compound	symmetry	method	result
Ca$_{2}$MgNi$_{16}$	R3m	r2SCAN meta-GGA	Ca 3d projected DOS at the Fermi level (states/eV per Ca atom) 0.13; Ni 3d projected DOS at the Fermi level (states/eV per Ni atom) 1.04
Sc$_{2}$Pd$_{9}$Cu	P4/mmm	r2SCAN meta-GGA	Sc 3d projected DOS at the Fermi level (states/eV per Sc atom) 0.57; Pd 4d projected DOS at the Fermi level (states/eV per Pd atom) 0.86; Cu 3d projected DOS at the Fermi level (states/eV per Cu atom) 0.43
Hf$_{6}$MnIr$_{5}$	Immm	r2SCAN meta-GGA	Hf 5d projected DOS at the Fermi level (states/eV per Hf atom) 0.48; Mn 3d projected DOS at the Fermi level (states/eV per Mn atom) 0.52; Ir 5d projected DOS at the Fermi level (states/eV per Ir atom) 0.68
Hf$_{3}$NbC$_{4}$	Cmmm	r2SCAN meta-GGA	Hf 5d projected DOS at the Fermi level (states/eV per Hf atom) 0.16; Nb 4d projected DOS at the Fermi level (states/eV per Nb atom) 0.38; C 2p projected DOS at the Fermi level (states/eV per C atom) 0.15
La2Cu3AuAs4	P-4m2	r2SCAN meta-GGA	La 5d projected DOS at the Fermi level (states/eV per La atom) 0.12; La 4f projected DOS at the Fermi level (states/eV per La atom) 0.084; Cu 3d projected DOS at the Fermi level (states/eV per Cu atom) 0.054; Au 5d projected DOS at the Fermi level (states/eV per Au atom) 0.021; As 4s projected DOS at the Fermi level (states/eV per As atom) 0.014; As 4p projected DOS at the Fermi level (states/eV per As atom) 0.17
La$_{5}$Ag$_{4}$Ga	P4/mmm	r2SCAN meta-GGA	La 5d projected DOS at the Fermi level (states/eV per La atom) 1.06; La 4f projected DOS at the Fermi level (states/eV per La atom) 0.11; Ag 4d projected DOS at the Fermi level (states/eV per Ag atom) 0.067; Ga 4s projected DOS at the Fermi level (states/eV per Ga atom) 0.044; Ga 4p projected DOS at the Fermi level (states/eV per Ga atom) 0.34
MnPd$_{3}$Zn	Cmcm	r2SCAN meta-GGA	Mn 3d projected DOS at the Fermi level (states/eV per Mn atom) 0.16; Pd 4d projected DOS at the Fermi level (states/eV per Pd atom) 0.16; Zn 3d projected DOS at the Fermi level (states/eV per Zn atom) 0.006
Na$_{2}$ThPa$_{2}$Te$_{6}$	C2/m	r²SCAN+rVV10	Th 6d projected DOS at the Fermi level (states/eV per Th atom) 0.61; Th 5f projected DOS at the Fermi level (states/eV per Th atom) 0.30; Pa 6d projected DOS at the Fermi level (states/eV per Pa atom) 0.49; Pa 5f projected DOS at the Fermi level (states/eV per Pa atom) 2.01; Te 5s projected DOS at the Fermi level (states/eV per Te atom) 0.005; Te 5p projected DOS at the Fermi level (states/eV per Te atom) 0.074
Ca3Cu2Ga9	Immm	r2SCAN meta-GGA	Ca 3d projected DOS at the Fermi level (states/eV per Ca atom) 0.21; Cu 3d projected DOS at the Fermi level (states/eV per Cu atom) 0.064; Ga 4s projected DOS at the Fermi level (states/eV per Ga atom) 0.039; Ga 4p projected DOS at the Fermi level (states/eV per Ga atom) 0.16
Ba$_{4}$IrBr$_{4}$	C2/m	r²SCAN+rVV10	Ba 5d projected DOS at the Fermi level (states/eV per Ba atom) 0.58; Ir 5d projected DOS at the Fermi level (states/eV per Ir atom) 0.060; Br 4p projected DOS at the Fermi level (states/eV per Br atom) 0.031
Sc3Mg4Au4	Immm	r2SCAN meta-GGA	Sc 3d projected DOS at the Fermi level (states/eV per Sc atom) 0.92; Au 5d projected DOS at the Fermi level (states/eV per Au atom) 0.053
AuSb2P	Cm	r2SCAN meta-GGA	Au 5d projected DOS at the Fermi level (states/eV per Au atom) 0.12; Sb 5s projected DOS at the Fermi level (states/eV per Sb atom) 0.039; Sb 5p projected DOS at the Fermi level (states/eV per Sb atom) 0.36; P 3p projected DOS at the Fermi level (states/eV per P atom) 0.18